FeOCl-type ZrNBr was studied in r2SCAN meta-GGA, where its net spin moment equals 0.0 μB/atom.
Within r2SCAN meta-GGA, MgGe(BO3)2 (P312, No. 149) is found to have a computed min. direct gap of 3.90 eV.
Within r2SCAN meta-GGA, MgAgAu (P63/mmc, No. 194) is found to have a net spin moment of 0.0 μB/atom.
Na3La2YGe3 (Amm2, No. 38) was studied in HSE06 hybrid DFT, where its computed bandgap equals 0.0 eV.
Within r2SCAN meta-GGA, Cs2ZrO3 (Cmcm, No. 63) is found to have a net spin moment of 0.0 μB/atom.
Within r2SCANh, CeFeO3 orthoferrite is found to have a formation energy from the elements of -2.9 eV/atom.
Within r2SCAN meta-GGA, the (111) surface of TaVSi (P4/nmm) is found to have a vacuum work function of 4.6 eV.
Within r2SCAN+rVV10, RbAuSeO4 (P21/m) is found to have a net spin moment of 0.0 μB/atom.
Na2NiF4 (Cmmm, No. 65) was studied in r2SCAN+rVV10 (remark: the magnetic order is undecided), where its net spin moment equals 0.3 μB/atom.
Ta2CoB2 (P4/mbm, No. 127) was studied in DFT (PBE), where its bulk modulus equals 273 GPa.
Cs2GeI2Br4 (I4/mmm) was studied in HSE06 with spin-orbit coupling, where its E_g (HSE06+SOC) equals 0.54 eV, its HSE06 spin-splitting energy ΔE at the VBM equals 0.000 meV, its Rashba spin-orbit coupling parameter at the top of the valence band in HSE06 equals 0.00 eV Å, its CBM spin splitting (HSE06) equals 0.000 meV, its HSE06 Rashba coefficient α_R at the CBM equals 0.00 eV Å and its valley splitting Δ_v of the valence band edge at the HSE06 level equals 0.000 meV.
LaTcO2N (Pnma, No. 62) was studied in r2SCAN meta-GGA, where its net spin moment equals 0.0 μB/atom.
Within r2SCAN+rVV10, Li5ZnSnSb (P-6m2, No. 187) is found to have a formation energy from the elements of -0.5 eV/atom.
TiCl3 (R32, No. 155) was studied in DFT (PBE), where its computed min. direct gap equals 0.38 eV.
ScMnNi2Sb2 (I-42d, No. 122) was studied in r2SCAN meta-GGA, where its ρ equals 7.05 g/cm³, its crystal binding energy relative to isolated atoms equals 4.24 eV/atom and its DOS(E_F) equals 0.282 per eV per atom.
Li2In3 (P4/m, No. 83) was studied in DFT (PBEsol) (remark: metallic, and in good metals electrons carry most of the heat), where its Debye sound velocity equals 2.00 km/s, its maximum sound velocity over all directions equals 3.57 km/s, its slowest speed of sound in any crystal direction equals 1.68 km/s, its longitudinal acoustic impedance of the polycrystalline aggregate equals 19.2 MRayl and its κ_min (Cahill, 300 K) equals 0.49 W/(m K).